[PET-MAD-S 1.6 (machine-learned potential)] rhombohedral BaPdAlIn in R3m: elastic constant C44 = 20.14 GPa, Poisson's ratio (Hill average) = 0.316, longitudinal speed of sound in a polycrystal = 3.693 km/s, transverse speed of sound in a polycrystal = 1.917 km/s, elastic Debye temperature = 212.8 K
[r²SCAN+rVV10] monoclinic Sn2PtS3Se3 in Cm, +2% (001) biaxial strain, out-of-plane dimension fixed: energy relative to the unstrained cell = 9.942 meV/atom, mean in-plane stress, positive in tension = 3.289 GPa
[r2SCAN] rhombohedral Hg7S5Se2 in R3m: volume = 27.0 Å³ per atom
[SG4] monoclinic RuAl7 in P2/m: volume = 15.2 Å³ per atom